Within r2SCAN, an In atom (neighbours O at 2.03, 2.05, 2.08, 2.11 and 2.54 Å; nearest metal Zn at 3.05 Å; 3.33 Å from the defect) at an O vacancy (charge +1; the missing O was bonded to 3 In and 1 Zn; nearest metals In at 1.6 Å, In at 2.0 Å, In at 2.8 Å, Zn at 2.8 Å and Zn at 3.3 Å) in low-density amorphous InGaZnO4 (5.24 g/cm³) (remark: a learned potential made the glass; this form is never the stable one in HSE06) is found to have a spin-up minus spin-down s-electron count in the atomic PAW sphere of 0.002 electrons, an atomic p spin population (PAW sphere) of 0.001 electrons and a local d spin magnetization in the PAW sphere of 0.001 electrons.

A Ga atom (neighbours O at 1.90, 1.90, 1.94, 1.95 and 1.95 Å; nearest metal Ga at 2.89 Å; 4.53 Å from the defect) at an O vacancy (charge +1; the missing O was bonded to 1 In, 2 Ga and 1 Zn; nearest metals Ga at 1.7 Å, Zn at 2.0 Å, Ga at 2.3 Å, In at 2.4 Å and Ga at 3.5 Å) in a-In–Ga–Zn–O with cation ratio In:Ga:Zn = 1:4:1 was studied in LAK on r²SCAN geometries (remark: a learned potential made the glass; this form is never the stable one in HSE06), where its spin-up minus spin-down s-electron count in the atomic PAW sphere equals 0.003 electrons, its atomic p spin population (PAW sphere) equals 0.003 electrons and its local d spin magnetization in the PAW sphere equals 0.001 electrons.

Within LAK on r²SCAN geometries, a Zn atom (neighbours O at 1.95, 1.95, 1.99 and 2.03 Å; nearest metal Ga at 2.93 Å; 2.83 Å from the defect) at interstitial H (charge 0; as H on metal; nearest metals Zn at 1.8 Å, Zn at 1.9 Å, Zn at 2.8 Å, Zn at 3.1 Å and Ga at 3.3 Å) in amorphous Ga-Zn oxide (Ga:Zn = 2:1) (remark: a learned potential made the glass; this form is never the stable one in HSE06) is found to have a spin-up minus spin-down s-electron count in the atomic PAW sphere of -0.001 electrons, an atomic p spin population (PAW sphere) of -0.001 electrons and a local d spin magnetization in the PAW sphere of 0.001 electrons.

An In atom (neighbours O at 2.05, 2.06, 2.15, 2.20 and 2.33 Å; nearest metal Ga at 3.17 Å; 5.07 Å from the defect) at an O vacancy (charge +1; the missing O was bonded to 2 Ga and 1 Zn; nearest metals Ga at 1.8 Å, Ga at 1.9 Å, Zn at 2.7 Å, Ga at 3.5 Å and Zn at 3.6 Å) in a-In–Ga–Zn–O with cation ratio In:Ga:Zn = 1:3:2 was studied in HSE06 on r²SCAN geometries (remark: a learned potential made the glass; this form is never the stable one in HSE06), where its spin-up minus spin-down s-electron count in the atomic PAW sphere equals 0.003 electrons, its atomic p spin population (PAW sphere) equals 0.003 electrons and its local d spin magnetization in the PAW sphere equals 0.001 electrons.

An O atom (neighbours In at 2.11 Å (which has 6 O), In at 2.23 Å (5 O), In at 2.26 Å (6 O), In at 2.48 Å (6 O); 2.39 Å from the defect) at interstitial H (charge 0; as H on metal; nearest metals In at 2.2 Å, In at 2.6 Å, Ga at 2.6 Å, In at 2.7 Å and In at 3.0 Å) in a-In–Ga–Zn–O with cation ratio In:Ga:Zn = 4:1:1 was studied in r2SCAN (remark: a learned potential made the glass; the structure isn't a minimum in HSE06; this form is never the stable one in HSE06), where its spin-up minus spin-down s-electron count in the atomic PAW sphere equals 0.003 electrons and its atomic p spin population (PAW sphere) equals 0.130 electrons.

An In atom (neighbours O at 2.07, 2.08, 2.14, 2.15 and 2.17 Å; nearest metal Zn at 2.94 Å; 4.42 Å from the defect) at an O vacancy (charge +1; the missing O was bonded to 1 In and 3 Zn; nearest metals Zn at 1.9 Å, Zn at 2.5 Å, In at 2.5 Å, Zn at 2.7 Å and Zn at 3.0 Å) in a-In-Zn-O (cation ratio In:Zn = 1:2) was studied in r2SCAN (remark: a learned potential made the glass; this form is never the stable one in HSE06), where its spin-up minus spin-down s-electron count in the atomic PAW sphere equals 0.000 electrons, its atomic p spin population (PAW sphere) equals -0.001 electrons and its local d spin magnetization in the PAW sphere equals 0.001 electrons.

A Ga atom (neighbours O at 1.83, 1.85 and 1.87 Å; nearest metal Zn at 2.88 Å; 1.8 Å from the defect) with the most spin in its sphere at an O vacancy (charge +1; the missing O was bonded to 1 Ga and 2 Zn; nearest metals Ga at 1.8 Å, Zn at 2.1 Å, Zn at 2.2 Å, Ga at 2.9 Å and Ga at 3.3 Å) in a-Ga-Zn-O (cation ratio Ga:Zn = 1:1) was studied in HSE06 on r²SCAN geometries (remark: a learned potential made the glass; this form is never the stable one in HSE06), where its spin-up minus spin-down s-electron count in the atomic PAW sphere equals 0.059 electrons, its atomic p spin population (PAW sphere) equals 0.060 electrons and its local d spin magnetization in the PAW sphere equals 0.021 electrons.

Within HSE06 on r²SCAN geometries, an In atom (neighbours O at 2.08, 2.08, 2.09, 2.17 and 2.19 Å; nearest metal Ga at 3.23 Å; 5.86 Å from the defect) at an O vacancy holding one H (charge 0; as H on metal; the missing O was bonded to 1 In and 2 Ga; nearest metals Ga at 1.8 Å, In at 2.1 Å, Ga at 2.7 Å, Ga at 3.5 Å and Ga at 3.6 Å) in a-In-Ga-O (cation ratio In:Ga = 1:5) (remark: a learned potential made the glass; it may ionize in a larger cell; this form is never the stable one in HSE06) is found to have a spin-up minus spin-down s-electron count in the atomic PAW sphere of 0.006 electrons, an atomic p spin population (PAW sphere) of 0.001 electrons and a local d spin magnetization in the PAW sphere of 0.000 electrons.